compound & symmetry & system & theory & frequency of the lowest Γ-point optical mode (negative values denote imaginary frequencies) [1/cm] \\
\hline
Sc2YGaN4 & Pmmm & on the lattice of Sc2InGaN4 & r2SCAN & -28.50 \\